[r²SCAN] V_O–H complex near the a-HfO2/a-In3GaZn2O8 interface, in the amorphous HfO2, 0.0 Å away from interface 2 (remark: one site in one model; includes a wider rearrangement of the stack; a lower structure may be missing; the passivant doesn't stay bonded at the defect; not checked against measurements): binding energy versus interstitial H 5.6 Å into amorphous HfO2, positive if bound, p-type limit with E_F at the a-In3GaZn2O8 VBM = 0.14 eV, H binding energy relative to interstitial H 5.6 Å into a-HfO2, positive if bound, E_F at midgap of a-In3GaZn2O8 = 0.14 eV, E_b (positive if bound) vs. interstitial H 5.6 Å into amorphous HfO2, E_F at the conduction band minimum of amorphous In3GaZn2O8 = 0.14 eV